{"formula": "monoclinic Y4N2Br3Cl3", "sg": "Cm, no. 8", "xc": "r²SCAN+D3(BJ)-ATM", "volume [Å³/atom]": 24.2}
{"formula": "beta-RbSiH3", "xc": "N12", "hole mass (harmonic mean over directions) [m_e]": 1.033, "shear modulus (Hill average) [GPa]": 6.23, "Young's modulus (Hill average) [GPa]": 15.34, "Poisson's ratio (Hill average)": 0.231, "longitudinal speed of sound in a polycrystal [km/s]": 2.900, "transverse speed of sound in a polycrystal [km/s]": 1.715}
{"formula": "orthorhombic HfPbGe2O8", "sg": "Pmmm, no. 47", "xc": "r2SCAN meta-GGA", "lowest optical phonon at the zone centre (negative if imaginary) [cm⁻¹]": 73.12}
{"formula": "tetragonal Ga3NAs2", "sg": "I-4m2, no. 119", "xc": "PET-OMat-S+D3(BJ) (machine-learned potential)", "remark": "without LO-TO splitting", "top optical phonon [cm-1]": 440}
{"formula": "rhombohedral Pb3SnSTe3", "sg": "R3m, no. 160", "case": "uniaxially strained by -2% along [0001]", "xc": "HSE06 hybrid DFT", "remark": "without LO-TO splitting", "top optical phonon [cm-1]": 184}
{"formula": "trigonal InAl3P3Sb", "sg": "P3m1, no. 156", "xc": "SevenNet-0 (machine-learned potential)", "elastic constant C44 [GPa]": 21.26, "Poisson's ratio (Hill average)": 0.325, "Vickers hardness (empirical estimate) [GPa]": 3.885, "longitudinal speed of sound in a polycrystal [km/s]": 5.294, "transverse speed of sound in a polycrystal [km/s]": 2.698, "elastic Debye temperature [K]": 311.6}
{"formula": "Hf2MoAg", "sg": "P4/mmm", "xc": "DFT (PBEsol)", "lowest optical phonon at the zone centre (negative if imaginary) [cm⁻¹]": 82.81}
{"formula": "rhombohedral Ga5NP3As", "sg": "R3m, no. 160", "xc": "HSE06 hybrid DFT", "remark": "doubtful: it includes the strain energy of another functional's geometry", "energy of formation [eV/atom]": -0.32}